Calculated properties

At the transition-state theory on rev-vdW-DF2//r²SCAN+rVV10 (no better than guessing on published processes) level, the initial uptake of methoxo(methyl)bis(methylcyclopentadienyl)hafnium after the inhibitor acetylacetone (enol) (100 Pa; a full layer wherever it stays) on bare W(110) versus amorphous Si3N4 with 4.3 NH2 and 4.3 NH per nm² (precursor partial pressure 10 Pa) (remark: this method missed its lab check on sticking probabilities; first steps on ideal surfaces, not a film's selectivity; one patch of a glass that a learned potential made; the slab has a lower form; this approach missed its lab check on selectivity; uptake on W(110) may be too high) shows a log10 of the uptake rate on W(110) over that on Si3N4 (150 °C) of -9.8, a log10 of the uptake rate on W(110) over that on Si3N4 (250 °C) of -7.8 and a log10 of the uptake rate on W(110) over that on Si3N4 (350 °C) of -6.4.